First-principles data

substitutional Al on an In site with added F near the amorphous HfO$_2$/amorphous In$_2$O$_3$ interface, d$_{int}$ = 3.0 Å (in a-In$_2$O$_3$, from interface #1) by DFT-HSE06 (remark: one site in one model; a metastable level; the glass itself may hold the carrier; involves a charge at which the stack's own anions bond to each other; this method missed its lab check) → transition level above valence band of amorphous In2O3 (+1/0) 1.83 eV